Relaxed structures from a DFT study of the reaction WF6 → WF5* + F* (dissociative adsorption) on bare Pt(111)

They can include metastable forms and reference structures, such as a clean host or a free molecule. Learned potentials proposed many of the starting structures, and made any amorphous part.

A slab (F6Pt64W), relaxed in r2SCAN+rVV10 with the first 32 atoms held:
71
Lattice="11.1024 0 0 -5.5512 9.615 0 0 0 25" pbc="T T F"
Pt 0 1.603 6
Pt 2.776 1.603 6
Pt 5.551 1.603 6
Pt 8.327 1.603 6
Pt -1.388 4.006 6
Pt 1.388 4.006 6
Pt 4.163 4.006 6
Pt 6.939 4.006 6
Pt -2.776 6.41 6
Pt 0 6.41 6
Pt 2.776 6.41 6
Pt 5.551 6.41 6
Pt -4.163 8.814 6
Pt -1.388 8.814 6
Pt 1.388 8.814 6
Pt 4.163 8.814 6
Pt 1.388 0.801 8.266
Pt 4.163 0.801 8.266
Pt 6.939 0.801 8.266
Pt 9.715 0.801 8.266
Pt 0 3.205 8.266
Pt 2.776 3.205 8.266
Pt 5.551 3.205 8.266
Pt 8.327 3.205 8.266
Pt -1.388 5.609 8.266
Pt 1.388 5.609 8.266
Pt 4.163 5.609 8.266
Pt 6.939 5.609 8.266
Pt -2.776 8.012 8.266
Pt 0 8.012 8.266
Pt 2.776 8.012 8.266
Pt 5.551 8.012 8.266
Pt 2.776 -0.001 10.51
Pt -1.388 2.402 10.509
Pt 1.389 2.403 10.51
Pt 4.163 2.403 10.51
Pt 6.938 2.402 10.51
Pt -2.776 4.808 10.509
Pt 0.002 4.807 10.508
Pt 2.776 4.808 10.509
Pt 5.55 4.808 10.508
Pt -4.163 7.212 10.51
Pt -1.387 7.211 10.51
Pt 1.388 7.211 10.509
Pt 4.163 7.211 10.509
Pt -5.551 9.614 10.51
Pt -0.001 9.614 10.51
Pt 2.776 9.613 10.509
Pt 0.005 1.599 12.791
Pt 2.776 1.6 12.792
Pt 5.546 1.597 12.79
Pt 8.327 1.595 12.784
Pt -1.382 4.006 12.783
Pt 1.392 4.006 12.789
Pt 4.162 4.005 12.79
Pt 6.936 4.006 12.782
Pt -2.775 6.413 12.789
Pt 0.001 6.411 12.79
Pt 2.777 6.41 12.79
Pt 5.551 6.412 12.79
Pt -4.163 8.812 12.793
Pt -1.389 8.812 12.792
Pt 1.386 8.81 12.791
Pt 4.165 8.811 12.79
F 8.222 1.711 15.706
F -1.441 3.88 15.718
F 7.064 4.042 15.702
W 8.309 3.209 16.783
F 9.555 2.377 17.847
F 6.954 2.538 17.827
F -2.705 4.707 17.844

A slab (F6Pt64W), relaxed in r2SCAN+rVV10 with the first 32 atoms held:
71
Lattice="11.1024 0 0 -5.5512 9.615 0 0 0 25" pbc="T T F"
Pt 0 1.603 6
Pt 2.776 1.603 6
Pt 5.551 1.603 6
Pt 8.327 1.603 6
Pt -1.388 4.006 6
Pt 1.388 4.006 6
Pt 4.163 4.006 6
Pt 6.939 4.006 6
Pt -2.776 6.41 6
Pt 0 6.41 6
Pt 2.776 6.41 6
Pt 5.551 6.41 6
Pt -4.163 8.814 6
Pt -1.388 8.814 6
Pt 1.388 8.814 6
Pt 4.163 8.814 6
Pt 1.388 0.801 8.266
Pt 4.163 0.801 8.266
Pt 6.939 0.801 8.266
Pt 9.715 0.801 8.266
Pt 0 3.205 8.266
Pt 2.776 3.205 8.266
Pt 5.551 3.205 8.266
Pt 8.327 3.205 8.266
Pt -1.388 5.609 8.266
Pt 1.388 5.609 8.266
Pt 4.163 5.609 8.266
Pt 6.939 5.609 8.266
Pt -2.776 8.012 8.266
Pt 0 8.012 8.266
Pt 2.776 8.012 8.266
Pt 5.551 8.012 8.266
Pt 0.001 -0.001 10.51
Pt -1.387 2.402 10.51
Pt 1.388 2.403 10.51
Pt 4.164 2.403 10.51
Pt 6.939 2.402 10.509
Pt -2.774 4.807 10.509
Pt 0.001 4.807 10.509
Pt 2.775 4.807 10.509
Pt 5.551 4.807 10.509
Pt -4.162 7.211 10.508
Pt -1.386 7.211 10.509
Pt 1.388 7.21 10.51
Pt 4.163 7.211 10.508
Pt -2.774 9.614 10.509
Pt 0.001 9.613 10.509
Pt 2.775 9.613 10.509
Pt 0 1.6 12.792
Pt 2.775 1.597 12.792
Pt 5.552 1.594 12.788
Pt 8.329 1.598 12.791
Pt -1.385 4.003 12.79
Pt 1.387 4.002 12.791
Pt 4.159 4.001 12.784
Pt 6.944 4.001 12.784
Pt -2.772 6.409 12.789
Pt 0.001 6.407 12.791
Pt 2.774 6.409 12.793
Pt 5.553 6.415 12.782
Pt -4.161 8.815 12.79
Pt -1.386 8.81 12.792
Pt 1.39 8.809 12.792
Pt 4.163 8.814 12.79
F 4.22 4.166 15.69
F 6.825 4.289 15.706
F 5.422 6.476 15.713
W 5.482 4.967 16.777
F 5.549 3.45 17.813
F 4.138 5.649 17.829
F 6.737 5.769 17.853

A slab (F6Pt64W), relaxed in r2SCAN+rVV10 with the first 32 atoms held:
71
Lattice="11.1024 0 0 -5.5512 9.615 0 0 0 25" pbc="T T F"
Pt 0 1.603 6
Pt 2.776 1.603 6
Pt 5.551 1.603 6
Pt 8.327 1.603 6
Pt -1.388 4.006 6
Pt 1.388 4.006 6
Pt 4.163 4.006 6
Pt 6.939 4.006 6
Pt -2.776 6.41 6
Pt 0 6.41 6
Pt 2.776 6.41 6
Pt 5.551 6.41 6
Pt -4.163 8.814 6
Pt -1.388 8.814 6
Pt 1.388 8.814 6
Pt 4.163 8.814 6
Pt 1.388 0.801 8.266
Pt 4.163 0.801 8.266
Pt 6.939 0.801 8.266
Pt 9.715 0.801 8.266
Pt 0 3.205 8.266
Pt 2.776 3.205 8.266
Pt 5.551 3.205 8.266
Pt 8.327 3.205 8.266
Pt -1.388 5.609 8.266
Pt 1.388 5.609 8.266
Pt 4.163 5.609 8.266
Pt 6.939 5.609 8.266
Pt -2.776 8.012 8.266
Pt 0 8.012 8.266
Pt 2.776 8.012 8.266
Pt 5.551 8.012 8.266
Pt 0.001 -0.001 10.51
Pt 2.776 0 10.511
Pt -1.386 2.403 10.509
Pt 1.39 2.405 10.509
Pt 4.163 2.404 10.509
Pt 6.939 2.404 10.508
Pt -2.776 4.808 10.508
Pt 0.003 4.809 10.509
Pt 2.777 4.808 10.51
Pt 5.55 4.809 10.507
Pt -4.164 7.212 10.51
Pt -1.387 7.212 10.509
Pt 1.391 7.211 10.509
Pt 4.164 7.21 10.509
Pt 0.001 9.614 10.509
Pt 2.777 9.613 10.509
Pt 0.007 1.6 12.787
Pt 2.776 1.602 12.792
Pt 5.549 1.6 12.788
Pt 8.33 1.598 12.784
Pt -1.381 4.007 12.783
Pt 1.393 4.007 12.793
Pt 4.165 4.006 12.79
Pt 6.938 4.008 12.784
Pt -2.774 6.415 12.788
Pt 0.003 6.413 12.789
Pt 2.779 6.409 12.792
Pt 5.553 6.411 12.791
Pt -4.164 8.814 12.795
Pt -1.388 8.814 12.791
Pt 1.389 8.812 12.791
Pt 4.167 8.81 12.792
F 8.545 1.757 15.716
F 6.841 3.724 15.734
F -1.706 4.219 15.71
W 8.272 3.232 16.793
F -1.399 2.738 17.835
F 7.143 2.247 17.857
F 8.002 4.706 17.858

A slab (F6Pt64W), relaxed in r2SCAN+rVV10 with the first 32 atoms held:
71
Lattice="11.1024 0 0 -5.5512 9.615 0 0 0 25" pbc="T T F"
Pt 0 1.602 6
Pt 2.776 1.602 6
Pt 5.551 1.602 6
Pt 8.327 1.602 6
Pt -1.388 4.006 6
Pt 1.388 4.006 6
Pt 4.163 4.006 6
Pt 6.939 4.006 6
Pt -2.776 6.41 6
Pt 0 6.41 6
Pt 2.776 6.41 6
Pt 5.551 6.41 6
Pt -4.163 8.814 6
Pt -1.388 8.814 6
Pt 1.388 8.814 6
Pt 4.163 8.814 6
Pt 1.388 0.801 8.266
Pt 4.163 0.801 8.266
Pt 6.939 0.801 8.266
Pt 9.715 0.801 8.266
Pt 0 3.205 8.266
Pt 2.776 3.205 8.266
Pt 5.551 3.205 8.266
Pt 8.327 3.205 8.266
Pt -1.388 5.609 8.266
Pt 1.388 5.609 8.266
Pt 4.163 5.609 8.266
Pt 6.939 5.609 8.266
Pt -2.776 8.012 8.266
Pt 0 8.012 8.266
Pt 2.776 8.012 8.266
Pt 5.551 8.012 8.266
Pt 2.776 0 10.51
Pt 5.551 -0.001 10.509
Pt -1.387 2.403 10.509
Pt 1.389 2.404 10.509
Pt 4.163 2.404 10.509
Pt 6.939 2.403 10.509
Pt -2.775 4.808 10.509
Pt 0.001 4.808 10.508
Pt 2.775 4.808 10.508
Pt 5.55 4.808 10.508
Pt -4.164 7.211 10.51
Pt -1.387 7.212 10.51
Pt 1.389 7.211 10.509
Pt 4.163 7.21 10.509
Pt -5.551 9.614 10.509
Pt 2.776 9.613 10.508
Pt 0.005 1.6 12.789
Pt 2.776 1.602 12.791
Pt 5.547 1.6 12.79
Pt 8.327 1.598 12.783
Pt -1.384 4.009 12.783
Pt 1.39 4.005 12.789
Pt 4.161 4.005 12.789
Pt 6.935 4.008 12.782
Pt -2.776 6.415 12.79
Pt 0.001 6.412 12.79
Pt 2.775 6.409 12.79
Pt 5.55 6.411 12.79
Pt -4.163 8.814 12.791
Pt -1.388 8.814 12.792
Pt 1.387 8.811 12.789
Pt 4.165 8.812 12.79
F 8.28 1.699 15.691
F -1.453 3.909 15.692
F 7.05 3.99 15.693
W 8.326 3.199 16.769
F 9.605 2.407 17.824
F 6.999 2.487 17.824
F 8.373 4.702 17.826

A slab (F6Pt64W), relaxed in r2SCAN+rVV10 with the first 32 atoms held:
71
Lattice="11.1024 0 0 -5.5512 9.615 0 0 0 25" pbc="T T F"
Pt 0 1.603 6
Pt 2.776 1.603 6
Pt 5.551 1.603 6
Pt 8.327 1.603 6
Pt -1.388 4.006 6
Pt 1.388 4.006 6
Pt 4.163 4.006 6
Pt 6.939 4.006 6
Pt -2.776 6.41 6
Pt 0 6.41 6
Pt 2.776 6.41 6
Pt 5.551 6.41 6
Pt -4.163 8.814 6
Pt -1.388 8.814 6
Pt 1.388 8.814 6
Pt 4.163 8.814 6
Pt 1.388 0.801 8.266
Pt 4.163 0.801 8.266
Pt 6.939 0.801 8.266
Pt 9.715 0.801 8.266
Pt 0 3.205 8.266
Pt 2.776 3.205 8.266
Pt 5.551 3.205 8.266
Pt 8.327 3.205 8.266
Pt -1.388 5.609 8.266
Pt 1.388 5.609 8.266
Pt 4.163 5.609 8.266
Pt 6.939 5.609 8.266
Pt -2.776 8.012 8.266
Pt 0 8.012 8.266
Pt 2.776 8.012 8.266
Pt 5.551 8.012 8.266
Pt 5.549 0 10.5
Pt 8.33 0.003 10.528
Pt 1.39 2.405 10.499
Pt 4.165 2.414 10.497
Pt 6.94 2.408 10.525
Pt 9.7 2.396 10.537
Pt -2.776 4.809 10.506
Pt 0.003 4.808 10.498
Pt 2.776 4.807 10.506
Pt 5.548 4.832 10.538
Pt -1.395 7.21 10.501
Pt 1.398 7.209 10.496
Pt 4.183 7.195 10.536
Pt 6.915 7.197 10.543
Pt -5.551 9.613 10.507
Pt -2.78 9.609 10.501
Pt 0.029 1.607 12.775
Pt 2.777 1.602 12.787
Pt 5.526 1.599 12.773
Pt 8.335 1.605 12.839
Pt -1.37 4.029 12.775
Pt 1.392 4.008 12.788
Pt 4.156 3.997 12.789
Pt 6.929 4.016 12.776
Pt -2.763 6.418 12.786
Pt -0.001 6.41 12.787
Pt 2.763 6.407 12.787
Pt -4.149 8.82 12.786
Pt -1.389 8.812 12.786
Pt 1.371 8.791 12.771
Pt 4.164 8.8 12.773
Pt 5.552 6.411 13.052
F 8.247 1.606 14.782
W 5.54 6.44 15.514
F 6.631 4.943 15.617
F 4.041 5.352 15.628
F -4.069 7.538 15.613
F 4.45 7.943 15.573
F 5.534 6.461 17.382

A slab (F6Pt64W), relaxed in r2SCAN+rVV10 with the first 32 atoms held:
71
Lattice="11.1024 0 0 -5.5512 9.615 0 0 0 25" pbc="T T F"
Pt 0 1.603 6
Pt 2.776 1.603 6
Pt 5.551 1.603 6
Pt 8.327 1.603 6
Pt -1.388 4.006 6
Pt 1.388 4.006 6
Pt 4.163 4.006 6
Pt 6.939 4.006 6
Pt -2.776 6.41 6
Pt 0 6.41 6
Pt 2.776 6.41 6
Pt 5.551 6.41 6
Pt -4.163 8.814 6
Pt -1.388 8.814 6
Pt 1.388 8.814 6
Pt 4.163 8.814 6
Pt 1.388 0.801 8.266
Pt 4.163 0.801 8.266
Pt 6.939 0.801 8.266
Pt 9.715 0.801 8.266
Pt 0 3.205 8.266
Pt 2.776 3.205 8.266
Pt 5.551 3.205 8.266
Pt 8.327 3.205 8.266
Pt -1.388 5.609 8.266
Pt 1.388 5.609 8.266
Pt 4.163 5.609 8.266
Pt 6.939 5.609 8.266
Pt -2.776 8.012 8.266
Pt 0 8.012 8.266
Pt 2.776 8.012 8.266
Pt 5.551 8.012 8.266
Pt -0.009 0.023 10.503
Pt 2.772 0.007 10.503
Pt 8.323 0.013 10.502
Pt -1.391 2.443 10.543
Pt 1.378 2.422 10.505
Pt 4.161 2.416 10.501
Pt 6.934 2.411 10.504
Pt -0.034 4.81 10.54
Pt 2.788 4.805 10.55
Pt 5.558 4.82 10.496
Pt -4.155 7.22 10.497
Pt -1.393 7.207 10.505
Pt 1.374 7.201 10.497
Pt 4.151 7.228 10.497
Pt -0.004 9.61 10.492
Pt 8.32 4.787 10.597
Pt 5.536 1.538 12.723
Pt 5.538 6.496 12.748
Pt -0.006 1.621 12.794
Pt 2.76 1.634 12.767
Pt 8.319 1.613 12.772
Pt 1.349 4.047 12.794
Pt 4.091 4.101 12.78
Pt 6.992 4.105 12.775
Pt -0.009 6.446 12.805
Pt -2.772 6.495 12.807
Pt 2.741 6.485 12.799
Pt -1.408 8.827 12.794
Pt 1.385 8.824 12.79
Pt -4.177 8.861 12.792
Pt 4.156 8.856 12.796
Pt -1.375 4.034 13.087
F 5.577 3.72 14.37
W -1.4 3.964 15.54
F -0.129 2.609 15.62
F 8.363 2.679 15.597
F -0.053 5.233 15.677
F -2.675 5.305 15.658
F -1.408 3.923 17.41

A slab (F6Pt64W), relaxed in r2SCAN+rVV10 with the first 32 atoms held:
71
Lattice="11.1024 0 0 -5.5512 9.615 0 0 0 25" pbc="T T F"
Pt 0 1.603 6
Pt 2.776 1.603 6
Pt 5.551 1.603 6
Pt 8.327 1.603 6
Pt -1.388 4.006 6
Pt 1.388 4.006 6
Pt 4.163 4.006 6
Pt 6.939 4.006 6
Pt -2.776 6.41 6
Pt 0 6.41 6
Pt 2.776 6.41 6
Pt 5.551 6.41 6
Pt -4.163 8.814 6
Pt -1.388 8.814 6
Pt 1.388 8.814 6
Pt 4.163 8.814 6
Pt 1.388 0.801 8.266
Pt 4.163 0.801 8.266
Pt 6.939 0.801 8.266
Pt 9.715 0.801 8.266
Pt 0 3.205 8.266
Pt 2.776 3.205 8.266
Pt 5.551 3.205 8.266
Pt 8.327 3.205 8.266
Pt -1.388 5.609 8.266
Pt 1.388 5.609 8.266
Pt 4.163 5.609 8.266
Pt 6.939 5.609 8.266
Pt -2.776 8.012 8.266
Pt 0 8.012 8.266
Pt 2.776 8.012 8.266
Pt 5.551 8.012 8.266
Pt -0.007 0.024 10.501
Pt 2.774 0.007 10.501
Pt 8.326 0.016 10.501
Pt -1.388 2.448 10.545
Pt 1.381 2.423 10.506
Pt 4.164 2.416 10.503
Pt 6.937 2.414 10.506
Pt -0.029 4.812 10.538
Pt 5.563 4.821 10.497
Pt -4.153 7.22 10.497
Pt -1.39 7.21 10.502
Pt 1.378 7.202 10.496
Pt 4.155 7.228 10.497
Pt -0.001 9.612 10.493
Pt 2.794 4.804 10.554
Pt 8.328 4.792 10.595
Pt 5.547 1.536 12.723
Pt 5.545 6.494 12.749
Pt -0.003 1.621 12.794
Pt 2.765 1.631 12.765
Pt 8.327 1.621 12.776
Pt 1.353 4.048 12.79
Pt 4.091 4.106 12.774
Pt 7.003 4.103 12.779
Pt -2.768 6.497 12.809
Pt -0.003 6.454 12.801
Pt 2.747 6.492 12.799
Pt -1.403 8.829 12.791
Pt 1.392 8.827 12.789
Pt -4.173 8.861 12.79
Pt 4.161 8.861 12.795
Pt -1.367 4.041 13.098
F 5.495 3.682 14.354
F -1.185 2.18 15.635
W -1.262 4.034 15.552
F 0.601 4.097 15.571
F 8.003 3.977 15.735
F -1.306 5.885 15.672
F -1.166 4.011 17.42

A slab (F6Pt64W), relaxed in r2SCAN+rVV10 with the first 32 atoms held:
71
Lattice="11.1024 0 0 -5.5512 9.615 0 0 0 25" pbc="T T F"
Pt 0 1.602 6
Pt 2.776 1.602 6
Pt 5.551 1.602 6
Pt 8.327 1.602 6
Pt -1.388 4.006 6
Pt 1.388 4.006 6
Pt 4.163 4.006 6
Pt 6.939 4.006 6
Pt -2.776 6.41 6
Pt 0 6.41 6
Pt 2.776 6.41 6
Pt 5.551 6.41 6
Pt -4.163 8.814 6
Pt -1.388 8.814 6
Pt 1.388 8.814 6
Pt 4.163 8.814 6
Pt 1.388 0.801 8.266
Pt 4.163 0.801 8.266
Pt 6.939 0.801 8.266
Pt 9.715 0.801 8.266
Pt 0 3.205 8.266
Pt 2.776 3.205 8.266
Pt 5.551 3.205 8.266
Pt 8.327 3.205 8.266
Pt -1.388 5.609 8.266
Pt 1.388 5.609 8.266
Pt 4.163 5.609 8.266
Pt 6.939 5.609 8.266
Pt -2.776 8.012 8.266
Pt 0 8.012 8.266
Pt 2.776 8.012 8.266
Pt 5.551 8.012 8.266
Pt 0 -0.001 10.499
Pt 2.781 0.01 10.5
Pt 5.551 0.006 10.495
Pt 8.325 -0.001 10.505
Pt -1.388 2.403 10.5
Pt 1.39 2.405 10.508
Pt 4.166 2.43 10.544
Pt 6.942 2.403 10.5
Pt -2.782 4.816 10.529
Pt 0.012 4.806 10.501
Pt 2.799 4.797 10.543
Pt 5.53 4.795 10.539
Pt -4.158 7.201 10.528
Pt -1.397 7.205 10.533
Pt 1.393 7.207 10.496
Pt 4.164 7.214 10.498
Pt 0.003 1.603 12.79
Pt 2.777 1.597 12.788
Pt 5.558 1.591 12.787
Pt 8.333 1.596 12.789
Pt -1.371 3.984 12.772
Pt 1.386 4.008 12.789
Pt 6.943 3.985 12.773
Pt -2.769 6.414 12.846
Pt 0.027 6.413 12.774
Pt 2.771 6.419 12.787
Pt 5.536 6.422 12.771
Pt -4.174 8.838 12.771
Pt -1.371 8.833 12.773
Pt 1.394 8.816 12.785
Pt 4.162 8.819 12.787
Pt 4.164 4.004 13.052
F -2.798 6.4 14.791
W 4.202 4.019 15.514
F 4.129 2.168 15.626
F 6.055 3.945 15.572
F 2.348 4.089 15.621
F 4.273 5.87 15.612
F 4.221 4.021 17.382
